Calculated properties

the transition state of the gas-phase protolysis WBr5 + CH3CH2OH → W(CH3CH2O)Br4 + HBr, doublet path
functional: ωB97X-D3(BJ)
interatomic distance R(W-Br) of the cleaving bond: 2.76 Å
Mayer bond index of the breaking W···Br bond: 0.50
interatomic distance R(H-O) of the cleaving bond: 1.39 Å
Mayer bond index of the breaking H···O bond: 0.23
d(W–O) of the forming bond: 1.94 Å
Mayer bond order of the forming W-O bond: 0.88